Calculated properties

When the etch step (*Si)3Si(OH) + HF(g) → (*Si)3SiF + H2O(g) (HF replacing OH) on Si(111), with one OH on each top Si atom (1.15 nm² surface cell) is calculated with transition-state theory on HSE06-D3(BJ)//r2SCAN+rVV10 (remark: r2SCAN+rVV10 missed its lab check on barriers), the log10(rate/s⁻¹) per free site, from the gas at 1 Torr and 250 °C is -0.5, the log10(rate/s⁻¹) per free site, from the gas at 1 Torr and 600 °C is 0.4, the log10(k/s⁻¹) from the adsorbed state at 25 °C is -3.2, the log10(k/s⁻¹) from the adsorbed state at 250 °C is 3.5 and the log10(k/s⁻¹) from the adsorbed state at 600 °C is 7.0.

When the etch step (*O)3SiF + HCOOH(g) → (*O)2SiF(OCHO) + *OH (HCOOH breaking the Si-O back bond) on a-SiO₂ (4.1 OH/nm²) (cleavage of the 1.63 Å bond of the Si initially coordinated by F at 1.59 Å and O at 1.60, 1.61 and 1.63 Å, cell area 1.45 nm²) is calculated with transition-state theory on r2SCAN+rVV10 (remark: this method missed its lab check on barriers; one patch of a glass that a learned potential made; one site of one small amorphous model; the reference surface relaxed to a lower form; the surface is metastable, as it has a lower form), the log10(r/s⁻¹) for barrier crossing per vacant site from the gas at 1 Torr and 250 °C is -2.8, the log10(r/s⁻¹) for barrier crossing per vacant site from the gas at 1 Torr and 600 °C is -1.5, the log10(k/s⁻¹) for barrier crossing from the adsorbed state at 25 °C is -6.9, the log10(k/s⁻¹) for barrier crossing from the adsorbed state at 250 °C is 1.1 and the log10(k/s⁻¹) for barrier crossing from the adsorbed state at 600 °C is 5.3.